NiAs-type chromium(II) telluride, (11-20) plane strained biaxially by -1.2%
functional: SevenNet-l3i5 (machine-learned potential)
strain energy: 1.417 meV atom⁻¹
average in-plane normal stress (+ tensile, − compressive): -0.809 GPa

rhombohedral ordered In0.5Ga0.5Se0.5Te0.5 (R3m), (0001) plane strained biaxially by -1.5%
functional: PET-OMAD-S+D3(BJ) (machine-learned potential)
strain energy: 3.253 meV atom⁻¹
average in-plane normal stress (+ tensile, − compressive): -1.326 GPa

Cd4HgTe5 (Imm2), +1% uniaxial strain along [100]
functional: Stillinger-Weber (force field)
strain energy: 0.535 meV atom⁻¹
axial stress under uniaxial loading (tensile positive): 0.512 GPa

rhombohedral Li2NbBiO6 (R-3), (0001) plane strained biaxially by +1.6%
functional: PBEsol
strain energy: 3.120 meV atom⁻¹
average in-plane normal stress (+ tensile, − compressive): 3.016 GPa

orthorhombic Cu2NiSn (Amm2), +1.5% [100] uniaxial strain
functional: PET-OMAD-S (machine-learned potential)
strain energy: 1.349 meV atom⁻¹
axial stress under uniaxial loading (tensile positive): 2.063 GPa

trigonal Hg3Zn3S5Se (P3m1), (0001) plane strained biaxially by -1%
functional: Stillinger-Weber (force field)
strain energy: 1.816 meV atom⁻¹
average in-plane normal stress (+ tensile, − compressive): -1.254 GPa

delta′-niobium(III) nitride, (0001) plane strained biaxially by +1.6%
functional: MACE-MPA-0 (machine-learned potential)
strain energy: 9.191 meV atom⁻¹
average in-plane normal stress (+ tensile, − compressive): 8.415 GPa

cubic Ta6AgAl (Pm-3), (001) plane strained biaxially by +0.75%
functional: PET-OMat-S (machine-learned potential)
strain energy: 2.188 meV atom⁻¹
average in-plane normal stress (+ tensile, − compressive): 2.599 GPa

2H-tungsten(IV) selenide (P63/mmc), +2.4% biaxial strain in (0001), no Poisson relaxation
functional: PBE+D3(BJ)
strain energy: 15.87 meV atom⁻¹
average in-plane normal stress (+ tensile, − compressive): 5.163 GPa

ZnBi (Pbca), +4.5% biaxial strain in the (001) plane, other dimensions held
functional: PET-MAD-S 1.6 (machine-learned potential)
strain energy: 30.08 meV atom⁻¹
average in-plane normal stress (+ tensile, − compressive): 3.576 GPa

orthorhombic ordered Cd0.25Zn0.75S0.5Te0.5 (Cmm2), (010) plane strained biaxially by -1%
functional: PBEsol
strain energy: 1.746 meV atom⁻¹
average in-plane normal stress (+ tensile, − compressive): -1.009 GPa

zinc blende aluminum monophosphide, -1.6% [110] uniaxial strain
functional: GFN1-xTB (tight binding)
strain energy: 1.756 meV atom⁻¹
axial stress under uniaxial loading (tensile positive): -1.681 GPa

gamma-indium(II) selenide, +1.6% uniaxial deformation along [11-20], cell otherwise fixed
functional: PET-OMat-S+D3(BJ) (machine-learned potential)
strain energy: 1.485 meV atom⁻¹
axial stress under uniaxial loading (tensile positive): 0.993 GPa

tungsten(IV) sulfide, atomically thin sheet, biaxially strained in plane by -0.75%
functional: r2SCAN
strain energy: 2.218 meV atom⁻¹
average in-plane stress (tensile positive): -1.490 N/m

tungsten(IV) telluride, atomically thin sheet, uniaxially strained in-plane by +1.6%, normal to a shortest lattice vector
functional: PET-OMat-S (machine-learned potential)
strain energy: 2.496 meV atom⁻¹
σ2D (uniaxial, tensile positive): 1.291 N/m

TaTeSe, atomically thin sheet, uniaxially strained in-plane by +2.4%, normal to a shortest lattice vector
functional: PET-MAD-S 1.6 (machine-learned potential)
strain energy: 3.753 meV atom⁻¹
σ2D (uniaxial, tensile positive): 1.375 N/m

triclinic ordered Cd0.5Zn0.5PtF6 (P-1), (001) plane strained biaxially by -4.5%
functional: SevenNet-0+D3(BJ) (machine-learned potential)
strain energy: 7.623 meV atom⁻¹
average in-plane normal stress (+ tensile, − compressive): -2.002 GPa

ordered MoS0.5Se1.5, atomically thin sheet, biaxially strained in plane by +1.5%
functional: Stillinger-Weber (force field)
strain energy: 5.456 meV atom⁻¹
average in-plane stress (tensile positive): 1.829 N/m

rhombohedral ordered In0.75Al0.25As (R3m), +1.5% biaxial strain in (0001), no Poisson relaxation
functional: CHGNet 0.3.0+D3(BJ) (machine-learned potential)
strain energy: 3.553 meV atom⁻¹
average in-plane normal stress (+ tensile, − compressive): 1.377 GPa

Cd3SeTe2 (P3m1), -3.6% uniaxial strain along [0001]
functional: LDA
strain energy: 7.212 meV atom⁻¹
axial stress under uniaxial loading (tensile positive): -1.931 GPa

tetragonal ordered PbS0.25Se0.75 (P4/mmm), -4.5% [001] uniaxial strain
functional: r2SCAN
remark: doubtful
strain energy: 29.03 meV atom⁻¹

trigonal CdZn2O3 (P3m1), (0001) plane strained biaxially by -2%
functional: MACE-MPA-0 (machine-learned potential)
strain energy: 5.598 meV atom⁻¹
average in-plane normal stress (+ tensile, − compressive): -3.304 GPa

WMo (Cmme), +1% biaxial strain in the (100) plane
functional: EAM (force field)
strain energy: 5.207 meV atom⁻¹
average in-plane normal stress (+ tensile, − compressive): 5.242 GPa

tetragonal Ga2AlSb3 (I-4m2), (001) plane strained biaxially by -1%
functional: PBEsol
strain energy: 1.594 meV atom⁻¹
average in-plane normal stress (+ tensile, − compressive): -0.861 GPa

Ti2HfO5 (Cm), -1.2% biaxial strain in the (001) plane
functional: PBE
remark: doubtful: it includes the strain energy of another functional's geometry
strain energy: 11.14 meV atom⁻¹

Mg2CdZnO4 (C2/m), +1% biaxial strain in the (100) plane
functional: r2SCAN
strain energy: 1.998 meV atom⁻¹
average in-plane normal stress (+ tensile, − compressive): 2.988 GPa

Ni3Cu5 (Cm), +1.5% biaxial strain in the (001) plane
functional: MACE-MPA-0 (machine-learned potential)
strain energy: 2.982 meV atom⁻¹
average in-plane normal stress (+ tensile, − compressive): 2.682 GPa

monoclinic yttrium orthotantalate (P21), (001) plane strained biaxially by -2%
functional: PET-OMat-S+D3(BJ) (machine-learned potential)
strain energy: 10.63 meV atom⁻¹
average in-plane normal stress (+ tensile, − compressive): -7.258 GPa

trigonal ordered In0.5Ga0.5S0.75Se0.25 (P3m1), +1.5% biaxial strain in (0001), no Poisson relaxation
functional: PBE+D3(BJ)
strain energy: 3.304 meV atom⁻¹
average in-plane normal stress (+ tensile, − compressive): 1.518 GPa

GeC7 (P-43m), -1% biaxial strain in the (001) plane
functional: PET-MAD-S 1.6+D3(BJ) (machine-learned potential)
strain energy: 3.738 meV atom⁻¹
average in-plane normal stress (+ tensile, − compressive): -8.521 GPa

monoclinic SnPtS4 (C2/m), (001) plane strained biaxially by +3%
functional: PET-MAD-S 1.6+D3(BJ) (machine-learned potential)
strain energy: 11.95 meV atom⁻¹
average in-plane normal stress (+ tensile, − compressive): 2.848 GPa

orthorhombic Al3As2Sb (Imm2), +2% biaxial strain in (001), no Poisson relaxation
functional: SevenNet-l3i5 (machine-learned potential)
strain energy: 8.231 meV atom⁻¹
average in-plane normal stress (+ tensile, − compressive): 2.415 GPa